First-principles data

Q: What does DD-PBE0 on HSE06 geometries give for Ge at the Al position adjacent to an Al-site vacancy in w-aluminum nitride (charge -1, spin 1/2, about Cs symmetry, nucleus: Ge with 4 N at 1.79 to 1.91 Å, part of the defect, 4.9 Å from the atom with the most spin)?
A: The quadrupole coupling eQVzz/h of ⁷³Ge is 40.2 MHz and the net spin on the atom (in its Voronoi cell) is 0.000 electrons.

Q: What does DD-PBE0 on HSE06 geometries give for Ge at the Al position adjacent to La at the Al position in alpha-alumina in R-3c, No. 167 (charge 0, spin 1/2, about C1 symmetry, nucleus: Ge with 6 O at 1.94 to 2.15 Å, part of the defect and with the most spin) (remark: this charge is never the stable one)?
A: The quadrupole coupling eQVzz/h of ⁷³Ge is 19.7 MHz and the net spin on the atom (in its Voronoi cell) is 0.408 electrons.

Task: estimate the PBEsol on HSE06 geometries result for Fe at the Ga position adjacent to Ge at the Ga position in hexagonal gallium nitride (charge +1, spin 5/2, about Cs symmetry, nucleus: Ge with 4 N at 1.88 Å, part of the defect, 3.2 Å from the atom with the most spin).
Answer: quadrupole coupling eQVzz/h of ⁷³Ge -2.45 MHz and net spin on the atom (in its Voronoi cell) 0.012 electrons

Q: What does r2SCAN on HSE06 geometries give for Al at the Ge position adjacent to N at the O position in rutile germanium dioxide (charge +1, spin 1/2, about C1 symmetry, nucleus: Ge with 6 O at 1.82 to 2.03 Å, 2.78 Å from the atom with the most spin) (remark: this charge is never the stable one)?
A: The quadrupole coupling eQVzz/h of ⁷³Ge is 20.9 MHz and the net spin on the atom (in its Voronoi cell) is 0.009 electrons.

Q: What does DD-PBE0 on HSE06 geometries give for Al at the Y position adjacent to Ge at the Y position in cubic yttrium oxide (charge 0, spin 1/2, on the Y site with 6 O at a mean 2.28 Å and the Y site with 6 O at a mean 2.28 Å, about C1 symmetry, nucleus: Ge with 3 O at 1.82 to 1.89 Å, part of the defect and with the most spin) (remark: this charge is never the stable one)?
A: The quadrupole coupling eQVzz/h of ⁷³Ge is 20.6 MHz and the net spin on the atom (in its Voronoi cell) is 0.500 electrons.

Q: What does hybrid DFT (HSE06) give for Ge at the Si position adjacent to Ge at the Si position in beta-silicon nitride (charge -1, spin 1/2, about C1 symmetry, nucleus: Ge with 4 N at 1.81 to 1.83 Å, part of the defect, 3.2 Å from the atom with the most spin) (remark: this charge is never the stable one)?
A: The quadrupole coupling eQVzz/h of ⁷³Ge is 20.5 MHz, the field-gradient asymmetry η is 0.65, the net spin on the atom (in its Voronoi cell) is 0.002 electrons and the net p spin on the atom (in its PAW sphere) is 0.001 electrons.